Computed values

[r²SCAN] Y2ScN3 (space group Immm): shear modulus = 135 GPa, Young's modulus of elasticity = 324 GPa
[r²SCAN] La₂Ni₄AgGe₃ (space group P4̄m2, tetragonal): E_form = -0.55 eV atom⁻¹
[the study of adsorption in HSE06 (starting from r²SCAN's structures)] Ag₂CdO₄ (space group I4₁/amd, tetragonal), (001) surface plane: E_ads(H) from HSE06 = -1.68 eV
[r²SCAN+rVV10] Ge₃Se₄ (space group R3̄m, rhombohedral): atomic volume = 22.2 Å³ per atom
[r²SCAN] wurtzite-stannite Cu2HgGeS4 (space group Pmn21): magnetic moment = 0.00 Bohr magnetons per atom
[r²SCAN] AgIn (space group Pnma, orthorhombic), (100) surface plane: work function Φ = 4.14 eV
[HSE] Be₂GeSiN₄ (space group I4̄, tetragonal): theoretical lowest direct bandgap = 4.83 eV, density = 4.17 g cm⁻³, formation energy ΔEcp relative to the most competing phases = 8 meV/atom
[RPBE against the same mixture relaxed again] LaAg₂Bi₂ (space group Cmcm, orthorhombic), compare: mixture: energy above the competing-phase mixture (RPBE) = 21 meV/atom
[r²SCAN] Ti₂CuGa (space group P4/mmm, tetragonal), (111) surface plane: E_surf = 1.81 J m-2
[r²SCAN, with faces that a learned potential relaxed and DFT didn't] InGa₂AlO₆ (space group C2/c, monoclinic): E_form of a 5 nm particle from MLFF-relaxed slabs not re-relaxed in DFT = -2.176 eV atom⁻¹
[r²SCAN+rVV10] BiInSe (space group Pnma, orthorhombic): density = 7.27 g cm⁻³, formation energy ΔEcp relative to the most competing phases = -17 meV/atom, cohesive energy = 3.08 eV atom⁻¹
[r²SCAN+rVV10] Sc3SnTe2 (space group Immm): elongation of the equilibrium crystal shape = 1.02, flatness of the equilibrium crystal habit = 1.074, average surface energy γ_avg of the Wulff particle = 0.69 J m-2, energy of formation for a particle 5 nanometres in size = -0.998 eV atom⁻¹, ECS sphericity = 0.83
[a learned potential, on slabs that it relaxed and DFT didn't] Li₄Ce₃Ge₄ (space group Immm, orthorhombic): average surface energy of the equilibrium crystal shape from slabs relaxed with a machine-learned potential rather than DFT = 1.179 J m-2, area fraction of the dominant facet family in the Wulff shape (MLIP-relaxed slabs, no DFT relaxation) = 27 %, flatness of the Wulff construction from slabs optimized with a machine-learned interatomic potential and not with DFT = 1, elongation of the equilibrium crystal shape from slabs relaxed with a machine-learned potential rather than DFT = 1.05, sphericity Ψ of the Wulff construction from slabs optimized with a machine-learned interatomic potential and not with DFT = 0.97
[GGA-PBEsol] Ba₂CdSe₃ (space group Pnma, orthorhombic): magnetic moment = 0.00 Bohr magnetons per atom
[r²SCAN] ilmenite-type LiAsO₃, (0001) surface plane: electron affinity χ from a semilocal functional = 1.94 eV, depth of the valence band maximum below the vacuum level in semilocal DFT = 6.70 eV
[r²SCAN] Li₄CrO₅ (space group C2/c, monoclinic): atomic volume = 9.4 Å³ per atom
[r²SCAN] AgSi₂₆C₂₇ (space group F4̄3m, cubic): atomic volume = 10.5 Å³ per atom
[r²SCAN] Cu₅S₄ (space group P3m1, trigonal): atomic volume = 16.4 Å³ per atom
[HSE] kesterite Ag₂CdSnS₄: magnetic moment = 0.00 Bohr magnetons per atom
[HSE06+D3] BiAu₃(NO₂)₄(NO₃)₁₆ (space group P1̄, triclinic): E_form = -0.18 eV atom⁻¹
[GGA-PBEsol] Sc₅Ni₄Si₆ (space group Immm, orthorhombic), (012) surface plane, without spin polarization: E_surf = 1.79 J m-2
[HSE] Na₂ZnSiSe₄ (space group I4̄, tetragonal): theoretical lowest direct bandgap = 3.26 eV
[r²SCAN] Sr3V2O8 (space group R-3m): K0 = 91 GPa
[r²SCAN] SrB₂O₄ (space group Pbcn, orthorhombic): density = 3.34 g cm⁻³, cohesive energy = 6.56 eV atom⁻¹
[r²SCAN+rVV10] PdTiTe₂ (space group P3̄m1, trigonal): E_form = -0.61 eV atom⁻¹
[r²SCAN] Ca2Zn5Si (space group Cmcm), (112) surface: E_surf = 1.00 J m-2
[r²SCAN] MnPd₃Cu₄ (space group Pmm2, orthorhombic): shear modulus = 51 GPa, Young's modulus of elasticity = 137 GPa
[r²SCAN+rVV10] PdSnAs (space group P2₁/c, monoclinic): elongation of the equilibrium crystal shape = 1.04, flatness of the equilibrium crystal habit = 1.143, fraction of the Wulff shape covered by the predominant {hkl} family = 22 %, average surface energy γ_avg of the Wulff particle = 1.11 J m-2, energy of formation for a particle 5 nanometres in size = -0.185 eV atom⁻¹, ECS sphericity = 0.93
[HSE] MgZn₂O₃ (space group Imm2, orthorhombic): E_form = -1.92 eV atom⁻¹
[GGA-PBEsol] HfZnAl (space group Imma), (103) surface: E_surf = 1.99 J m-2
[r²SCAN] Er₅S₇ (space group C2/m, monoclinic): atomic volume = 22.1 Å³ per atom
[r²SCAN+rVV10] Ba₂HfS₄ (space group I4/mmm, tetragonal), (001) surface plane: electron affinity χ from a semilocal functional = 3.47 eV, depth of the valence band maximum below the vacuum level in semilocal DFT = 4.61 eV